Calculated properties

Calculations on Tb6C3Se2 (space group C2/m) with r2SCAN yield a formation energy per atom of -1.14 eV per atom.
When Ca5Ge3 (I4/mcm) is measured, the density is 3.16 g/cm³ (Cr5B3 type, single crystal, X-ray density). With r2SCAN, we obtain for Ca5Ge3 (space group I4/mcm) a D_calc of 3.17 g/cm^3, an energy relative to competing phases of 1 meV atom⁻¹, a cohesive energy (E_coh) of 3.49 eV per atom and a density of states at the Fermi energy of 0.20 per eV per atom.
Calculations on the (3 1 0) surface of Hf4NiIr (space group I422) with r2SCAN yield a vacuum work function of 3.86 eV.
With r2SCAN+rVV10, we obtain for TlCuZrS3 (space group Cmcm) a mean atomic volume of 21.1 Å^3/atom.
Calculations on the (1 1 1) surface of MgPd2In3 (space group Cmcm) with r2SCAN yield a surface energy of 0.95 J/m².
With B3LYP, we obtain for In8Si7O24(AsO4) (space group Cm) a D_calc of 4.93 g/cm^3 and an energy relative to competing phases of 48 meV atom⁻¹.
With the study of doping limits (r2SCAN+rVV10, against HSE06's band edges), we obtain for ZnBeSi2N4 (space group I-4) an n-type doping limit below the conduction band minimum of 0.522 eV and a Fermi-level limit for hole doping, measured upward from the top of the valence band of 1.90 eV.
With HSE06, we obtain for BaLu2O4 (space group Pnma) a calculated smallest direct band-gap energy Eg,dir of 4.71 eV, a calculated energy gap including spin-orbit interaction of 4.69 eV, a D_calc of 8.78 g/cm^3 and an energy relative to competing phases of 0 meV atom⁻¹.
Calculations on the (2 2 1) surface of ThCo2Ni3 (space group Cmmm) with r2SCAN yield a vacuum work function of 3.86 eV.
With r2SCAN+U, we obtain for spiroffite (Mn2Te3O8) a compression modulus of 43 GPa.
With r2SCAN+rVV10, we obtain for Bi7HfSb24S48 (space group Cm) a G of 18 GPa and a Young's modulus of elasticity of 45 GPa.
With DD-r2SCANH with spin-orbit coupling, we obtain for CuCd2GaSe4 (space group I-42m) a calculated VBM–CBM gap of 1.27 eV.
With r2SCAN, we obtain for Mg3Cu2Si2 (space group Pbcm) a D_calc of 3.73 g/cm^3, an energy relative to competing phases of 74 meV atom⁻¹, a cohesive energy (E_coh) of 3.32 eV per atom and a density of states at the Fermi energy of 0.25 per eV per atom.
Calculations on MgIrO4 (space group P2/c) with r2SCAN yield a mean atomic volume of 10.8 Å^3/atom.
With G0W0 from r2SCAN (with r2SCAN's spin-orbit coupling added), we obtain for Zn2GeSiP4 (space group I-4) a smallest direct bandgap in single-shot GW (G₀W₀) with spin–orbit effects of 2.18 eV and a calculated offset of the smallest direct gap above the band gap in G0W0 with SOC of 0.13 eV.
With r2SCAN, we obtain for Cu3POSe3 (space group Cm) a mean atomic volume of 18.9 Å^3/atom.